With DFT (r2SCAN), we obtain for silver manganese chromium sulfide (AgMnCrS4) (No. 74) (for T = 600 K) a cubic forces at classical thermal displacements percent of harmonic of 25, a four phonon percent of heat carrying phonons scattering of 13 and a tunnelling percent of conductivity of 10.
Calculations on indium selenide (In2Se3) (No. 44) (for T = 300 K) with r2SCAN+rVV10 yield a cubic forces at classical thermal displacements percent of harmonic of 20, a four phonon percent of heat carrying phonons scattering of 28 and a tunnelling percent of conductivity of 2.
Calculations on Nd2O2Te (I4/mmm) (at 600 K) with DFT (r2SCAN) yield a cubic forces at classical thermal displacements percent of harmonic of 22, a four phonon percent of heat carrying phonons scattering of 22 and a tunnelling percent of conductivity of 5.
Calculations on TlRe3Se4Cl2 (No. 2) (for T = 300 K) with r2SCAN+rVV10 yield a cubic forces at classical thermal displacements percent of harmonic of 12, a four phonon percent of heat carrying phonons scattering of 22 and a tunnelling percent of conductivity of 17.
With DFT (r2SCAN), we obtain for NbRhSn half-Heusler (for T = 600 K) a cubic forces at classical thermal displacements percent of harmonic of 18, a four phonon percent of heat carrying phonons scattering of 7 and a tunnelling percent of conductivity of 1.
Calculations on monoclinic FeAsO4 (for T = 300 K) with r2SCAN+U yield a cubic forces at classical thermal displacements percent of harmonic of 15, a four phonon percent of heat carrying phonons scattering of 16 and a tunnelling percent of conductivity of 11.
With DFT (r2SCAN), we obtain for cadmium indium sulfide (CdIn2S4) (No. 227) (for T = 600 K) a cubic forces at classical thermal displacements percent of harmonic of 27, a four phonon percent of heat carrying phonons scattering of 16 and a tunnelling percent of conductivity of 12.
With DFT (r2SCAN), we obtain for Sm4O4Se3 (Amm2) (at 300 K) a cubic forces at classical thermal displacements percent of harmonic of 16, a four phonon percent of heat carrying phonons scattering of 5 and a tunnelling percent of conductivity of 4.